Computed values

Within PW91, the neutral point defect V(Se) (site 3 of 3) in a sheet of WSSe (relative to the pure elements, supercell of 27 atoms) (remark: doubtful: it includes the strain energy of another functional's geometry) is found to have a ΔEf of 2.44 eV.
A (11-20) slab of RuNiGe4 (space group R-3m) (6.1 Å thick) was studied in DFT (PBE), where its workfunction equals 4.35 eV.
Ga2GeSiO7 (space group Cm) was studied in PET-OMAD-S (machine-learned potential), where its average volume per atom equals 11.0 Å3/atom.
Within DFT (PBE), the (010) surface of In2GaSb2As (space group Cm) (4.5 Å film) is found to have an ionization potential (IP) of 4.91 eV.